Simulation summary

I-doped ferromagnetic Ni(100) (one Ni site substituted, 5.2 Å below the surface) / rev-vdW-DF2 / h_I above the clean-surface top atomic plane: -5.12 Å / off-site displacement of I: 0.08 Å / d_min(I–Ni): 2.53 Å / partial charge on I from Bader analysis: 0.10 e / Δm_tot of the slab: -2.4 μ_B / maximum host-atom displacement: 0.19 Å